Calculated properties

[DFT-HSE06] Ba3CdSn2O8 in No. 6 (remark: doubtful: it includes the strain energy of another functional's geometry): ΔE_mix vs. Pbam Ba2SnO4 and Pbam Cd2SnO4 = 12.88 meV atom⁻¹